Computed values

## MnP-type platinum monogermanide
PBEsol with spin–orbit coupling results
ρ$_{a}$(300 K): 32 μΩ cm
electrical resistivity along the b axis at room temperature: 22 μΩ cm
resistivity ρ$_{c}$ at room temperature: 27 μΩ cm

## FeB-type hafnium monosilicide
PBEsol with spin–orbit coupling results
ρ$_{a}$(300 K): 24 μΩ cm
electrical resistivity along the b axis at room temperature: 23 μΩ cm
resistivity ρ$_{c}$ at room temperature: 27 μΩ cm

## Ni5Pt3 [P4/mmm]
PBEsol results
ρ$_{a}$(300 K): 3.9 μΩ cm
resistivity ρ$_{c}$ at room temperature: 5.3 μΩ cm

## RhHoGe$_{2}$ [Immm]
r2SCAN results
ρ$_{a}$(300 K): 17 μΩ cm
electrical resistivity along the b axis at room temperature: 100 μΩ cm
resistivity ρ$_{c}$ at room temperature: 75 μΩ cm

## In$_{4}$Ba [I4/mmm]
r2SCAN results
ρ$_{a}$(300 K): 21 μΩ cm
resistivity ρ$_{c}$ at room temperature: 59 μΩ cm

## Hf2Pd [I4/mmm]
PBEsol with spin–orbit coupling results
ρ$_{a}$(300 K): 16 μΩ cm
resistivity ρ$_{c}$ at room temperature: 18 μΩ cm

## Nb4InAlC2 [P-6m2]
r2SCAN results
ρ$_{a}$(300 K): 17 μΩ cm
resistivity ρ$_{c}$ at room temperature: 73 μΩ cm

## BiPd$_{6}$Mg [P4/mmm]
r2SCAN results
ρ$_{a}$(300 K): 18 μΩ cm
resistivity ρ$_{c}$ at room temperature: 22 μΩ cm

## NbFeP [Pnma]
r2SCAN results
ρ$_{a}$(300 K): 61 μΩ cm
electrical resistivity along the b axis at room temperature: 39 μΩ cm
resistivity ρ$_{c}$ at room temperature: 49 μΩ cm

## Fe3C-type Pd$_{3}$Si
r2SCAN results
ρ$_{a}$(300 K): 30 μΩ cm
electrical resistivity along the b axis at room temperature: 19 μΩ cm
resistivity ρ$_{c}$ at room temperature: 26 μΩ cm

## Zn$_{2}$Ho [Imma]
r2SCAN results
ρ$_{a}$(300 K): 24 μΩ cm
electrical resistivity along the b axis at room temperature: 34 μΩ cm
resistivity ρ$_{c}$ at room temperature: 38 μΩ cm

## CdPdPr [P-62m]
r2SCAN results
ρ$_{a}$(300 K): 66 μΩ cm
resistivity ρ$_{c}$ at room temperature: 35 μΩ cm